Simulation summary

Formula; Symmetry; Method; Remark; ω_max(Γ) [cm⁻¹]
InHfZr2N4; P2/m; SevenNet-l3i5 (machine-learned potential); without LO-TO splitting; 451